| Compound | Symmetry | System | Functional | Remark | Result |
|---|---|---|---|---|---|
| a bilayer of BiTeI (I-Bi-Te from the bottom) on BiTeI (Te-Bi-I from the bottom) in AbC BcA stacking | - | sites lettered from the bottom, anions in capitals | DFT-LDA | not checked against measurements | VBM relative to the vacuum level above -5.627 eV; CBM vs. vacuum (top surface) -4.309 eV |
| InAlP2:Zn (P-4m2, [Zn] = 6.8×10²⁰ cm⁻³, 6.25% of In sites) | - | chemically ordered alloy, periodic neutral impurities, r2SCAN lattice of the undoped host, spin-orbit coupling neglected | r2SCAN meta-GGA | the same calculation in HSE06 missed its lab check | computed band gap change of the undoped host at the same hole concentration in a jellium background 0.028 eV; hole optical effective mass (undoped host, same hole concentration, jellium background) 0.666 m_0; unscreened free-carrier plasma energy of the dopant-free host under p-type jellium doping to the same carrier concentration 1.19 eV |
| reaction Rh(MeCp)(chd)* → Rh(cyclo[CH2CHCHCHCHCH])(MeCp)* + H* on Rh(100) | - | chd: 1,3-cyclohexadiene | harmonic transition-state theory on r2SCAN+rVV10//rev-vdW-DF2 | the same calculation in rev-vdW-DF2 missed its lab check on barriers; a bond is so stretched that an adsorbate may be little more than its pieces; a lower path, on which other bonds change too, may exist | log10 of the backward rate constant in site⁻¹ s⁻¹ at 300 °C and unit coverages -24.1 |
| bare Ni(111) | - | ordered monolayer of the carboxylic acid C13H26O2 (R-COOH → RCOO* + ½ H2, R = dodecyl) | rev-vdW-DF2 | not checked against measurements; a small difference, which magnifies errors | differential reaction energy per molecule from 3.85 to 4.81 molecules/nm² (negative = favorable) -1.8 eV; differential reaction energy per molecule from 4.81 to 5.50 molecules/nm² (negative = favorable) -1.4 eV |
| amorphous HfO2 with 6.7 OH groups/nm² | - | surface Hf atom (bonded to 6 O, and to Cl of the adsorbate; 3.1 Å below the adsorbate-free surface's top heavy atom) beside the adsorbed product of the step O-H* + TaCl5 → O-TaCl4* + HCl, adsorbate coverage of 0.84 per nm² | r2SCAN ΔSCF on r2SCAN+rVV10 geometries | its lab check passed, but had no case like this; one small patch, and a learned potential made the glass; its calibration, in a metal, may not carry over; the product may have lower forms; less sure for a transition metal in a compound | Hf 4f7/2 binding energy (referenced to the vacuum level of the adsorbate-free surface, calibrated to one measured line) 21.07 eV |
| amorphous indium-gallium oxide (3:1 In:Ga) | - | O atom (bonded to 2 In and 2 Ga; 3.18 Å from the defect) at interstitial H (charge +1; as a hydroxyl; nearest metals Ga at 2.4 Å, In at 2.6 Å, In at 2.7 Å, In at 3.4 Å and In at 3.6 Å) | HSE06 on r2SCAN geometries | such values missed their lab check; a learned potential made the glass | ¹⁷O quadrupole coupling C_Q (eQV_zz/h) -3.48 MHz |
| amorphous Al2O3 with 7.2 OH groups/nm² | - | W atom (in a molecule with no bond to the surface; bonded to 6 C) of intact adsorbed W(CO)6, adsorbate coverage of 0.90 per nm² | r2SCAN on r2SCAN+rVV10 geometries | one small patch, and a learned potential made the glass; the surface is metastable, as it has a lower form; a bond of the surface opens | ground-state QTAIM charge of W 1.58 e; Bader charge on W in the core-hole state, including the charge of the hole 1.32 e; change in adsorbate Bader electron population from the ground state to the core-hole state (overestimates electron transfer) 0.06 |
| wurtzite AlN alloyed with Mg and Si at 16.7% and 16.7% of the cation sites, respectively | - | (0001) epitaxial film, biaxial strain of -1%, alloy modelled by one Al32Mg8Si8N48 SQS, spatially uniform P reversal passing through hexagonal BN-like layers | r2SCAN meta-GGA | not checked against measurements | ferroelectric switching energy barrier 507.4 meV per formula unit; energy of the polarization-reversed state with respect to the starting state, for a fixed dopant arrangement 1.0 meV per formula unit; ½ΔP on switching, c-axis component 138.9 μC cm⁻² |
| Al/Ru-terminated RuAl(110) with one Ru atom 4.2 Å below the surface replaced by H | - | H displaced to one side of the vacant site, energy includes forming the vacancy | rev-vdW-DF2 | this method missed its lab check on pure metals | defect formation energy of substitutional H at Ru site, referenced to gaseous ½ H2 and elemental solid Ru 1.54 eV |
| amorphous InGaZnO4 capped with amorphous SiO2 (model no. 2) | - | In atom (bonded to 5 O at 2.05 to 2.23 Å and 1 F at 2.20 Å; bonded to the added F; 2.6 Å into the amorphous InGaZnO4 from the interface) at an O vacancy with added F (charge +1; 3.5 Å into the amorphous InGaZnO4 from the interface) in a stack | HSE06 hybrid DFT | one small model of the interface | q_IAO(In) in the ground state 1.28 e |
| anatase TiO2(101), bare | - | band of the Mo-O stretch of O bonded to Mo and Ti (one mode per cell) at the reacting site before the step MoO2Cl* → MoO2* + Cl* (earlier: MoO2Cl2 dissociates at its bond to Cl), cell area 1.2 nm² | r2SCAN+rVV10 | - | bond length averaged over the stretching bonds 1.748 Å; Cartesian interatomic force constant along the bond 35.7 eV/Å² |
| a shorted capacitor of wurtzite Zn0.67Mg0.33O (0001) between Ta-ended TaC(111) electrodes | - | 8 cation planes thick, ordered alloy with zigzag chains of the rarer cation, rock-salt TaC strained to fit the film, single domain, at the interface that the polarization points toward | r2SCAN+rVV10 | not checked against measurements; an interface reacted | number of contacts per unit area between film Zn and electrode Ta atoms 22.0 per nm²; length of the shortest contact between zinc in the film and tantalum in the electrode 2.84 Å; interatomic distance averaged over Zn(film)···Ta(electrode) contacts 2.84 Å; number of contacts per unit area between film Mg and electrode Ta atoms 11.0 per nm²; length of the shortest contact between magnesium in the film and tantalum in the electrode 3.12 Å; interatomic distance averaged over Mg(film)···Ta(electrode) contacts 3.13 Å |
| NH2(ads) → NH(ads) + H(ads) on the Ir(100) surface | - | - | optB88-vdW//rev-vdW-DF2 | not checked against measurements | Δ_rE for separately adsorbed species 0.24 eV |
| clean, distorted cubic TaN(100) surface | - | F atom (bonded to Ta of the surface) of reacted CH3F (split into CH3 (on Ta) and F (on Ta)), adsorbate coverage of 0.65 per nm² | r2SCAN ΔSCF on r2SCAN+rVV10 geometries | not checked against measurements; the thin slab distorts; the surface is metastable, as it has a lower form; the slab is probably too thin, so it may be 0.4 eV off; other products may be lower | ΔBE(F 1s) vs. F bonded to C in CH3F(g) (adsorbate-free surface work function Φ added) -5.24 eV; F 1s BE shift, initial-state part (adsorbate-free surface WF added, reference: F bonded to C in gas-phase CH3F) -1.39 eV; F 1s BE shift due to final-state effects, referenced to F bound to C in CH3F vapor (WF of the adsorbate-free surface added to the BE) -3.85 eV |
| HfZrO4 | Pc | La on Hf's site next to Sc on Hf's site, polar orthorhombic phase, Hf and Zr in alternate (001) planes, charge -1, spin 1/2, about C1 symmetry, nucleus: Zr with 7 O at 2.03 to 2.30 Å, 3.96 Å from the atom with the most spin | DD-PBE0 on HSE06 geometries | this charge is never the stable one | quadrupole interaction constant eQV_zz/h for zirconium-91 23.8 MHz; Voronoi spin population of the atom 0.009 electrons |
| rutile germanium dioxide | P42/mnm, No. 136 | (Al_Ge + N_O) complex, charge +1, spin 1/2, about C1 symmetry, nucleus: O with 2 Ge at 1.85 to 1.87 Å and 1 Al at 1.92 Å, 2.39 Å from the atom with the most spin | HSE06 hybrid DFT | this charge is never the stable one | isotropic hyperfine parameter a for ¹⁷O -9.61 MHz; electron–nuclear dipolar coupling constant T for ¹⁷O (A∥ = A_iso + 2T) -12.4 MHz; ¹⁷O nuclear quadrupole coupling e²Qq/h 6.33 MHz; η_EFG 0.72; Voronoi spin population of the atom 0.068 electrons; spin-up minus spin-down s occupation in the atom's PAW sphere 0.002 electrons |
| amorphous HfO2 on monolayer WSe2 | - | O atom (bonded to 1 H at 0.96 Å and 2 Hf at 2.13 Å; bonded to the added H; 1.6 Å into the amorphous HfO2 from the interface) at an O vacancy with added H (charge +3; 0.9 Å into the amorphous HfO2 from the interface) in a stack | HSE06 ΔSCF on HSE06+D3(BJ) geometries | atoms' shifts narrowly missed their lab check; one small model of the interface; includes a wider rearrangement of the stack; an unsure alignment; atoms move off their sites; the passivant doesn't stay bonded at the defect | E_B(O 1s, with defect) − E_B(O 1s, same atom without defect) 2.91 eV |
| oxygen vacancy (V_O) in the vicinity of the SiO2/Si(110) interface | - | d = 4.3 Å from interface 1 into a-SiO2, local coordination 2 × Si | HSE06 hybrid DFT | one site in one model; one charge is only metastable; this method missed its lab check | energy of the +2/+1 charge transition level above the valence-band maximum of silicon -0.28 eV; depth of the (+2/+1) transition level below the Si conduction band edge 1.40 eV; (+2/+1) charge transition level above the VBM of amorphous SiO2 3.26 eV; thermodynamic transition level (+2/+1), energy below the conduction band minimum of amorphous SiO2 4.21 eV; energy of the +2/0 charge transition level above the valence-band maximum of silicon -1.32 eV; depth of the (+2/0) transition level below the Si conduction band edge 2.45 eV |
| amorphous In-Ga-Zn oxide (In:Ga:Zn = 1:1:4) | - | Zn atom (neighbours O at 1.97, 2.00 and 2.00 Å; H at 1.67 Å; nearest metal Zn at 3.02 Å; 1.67 Å from the defect) at an O vacancy holding two H (charge 0; as two H on metals; the missing O was bonded to 2 In and 2 Zn; nearest metals In at 2.0 Å, Zn at 2.1 Å, Zn at 2.2 Å, In at 2.9 Å and Ga at 3.1 Å) | r2SCAN ΔSCF | not checked against measurements; a learned potential made the glass | ΔBE(Zn 2p) relative to the Zn mean in the defect-free film 0.30 eV |
| amorphous indium-gallium oxide (1:2 In:Ga) | - | O atom (bonded to 1 In and 2 Ga at 1.82 to 2.11 Å), quenched structure 4, no defects | r2SCAN with semicore states | such values missed their lab check; a learned potential made the glass | ¹⁷O quadrupole coupling C_Q (eQV_zz/h) 5.65 MHz |
| Mg/W co-substituted Pca2₁ Hf0.5Zr0.5O2 (Mg on 6.25% of cation sites, W on 6.25% of cation sites) | - | zero stress, one Hf14Zr14Mg2W2O64 special quasirandom structure (SQS) | r2SCAN+rVV10 | - | V/N_cation 33.19 Å³; mean anion polar displacement (fluorite reference) 0.276 Å |
| gaseous Mn(MeCp)(CO)2 | - | name: dicarbonyl(methylcyclopentadienyl)manganese | G0W0@ωB97X-D3(BJ)//ωB97X-D3(BJ) | not checked against measurements; a ground state's spin is unsure | electron binding energy of occupied level 19, numbered downward from the highest with degenerate levels taken together 17.0 eV; electron binding energy of occupied level 20, numbered downward from the highest with degenerate levels taken together 17.9 eV; electron binding energy of occupied level 21, numbered downward from the highest with degenerate levels taken together 18.3 eV; electron binding energy of occupied level 22, numbered downward from the highest with degenerate levels taken together 18.5 eV; electron binding energy of occupied level 23, numbered downward from the highest with degenerate levels taken together 21.6 eV; electron binding energy of occupied level 24, numbered downward from the highest with degenerate levels taken together 22.7 eV |
| amorphous In-Ga-Zn oxide (In:Ga:Zn = 2:1:2) | - | O atom (bonded to 2 In and 1 Ga; 3.57 Å from the defect) at interstitial H (charge +1; as a hydroxyl; nearest metals In at 2.5 Å, In at 2.5 Å, In at 2.7 Å, Zn at 3.0 Å and In at 3.3 Å) | r2SCAN meta-GGA | such values missed their lab check; a learned potential made the glass | ¹⁷O quadrupole coupling C_Q (eQV_zz/h) 4.86 MHz; quadrupolar asymmetry 0.44 |
| Ni(CH2CHCH2)2* → Ni(CH2CHCH2)(CH2CHCH)* + H* over Si-terminated NiSi2(111) in the presence of 5.2 CH2CHCH2 per nm² | - | surface cell area 1.15 nm² | rev-vdW-DF2 | this method missed its lab check on clean surfaces' barriers; the layer has a lower arrangement that the search missed; the layer rearranges into a higher form than its reference, and a lower one may exist; the search may have missed a lower arrangement of the layer; any barrier to entering the layer is left out | apparent activation energy relative to the gas-phase reactant 1.21 eV |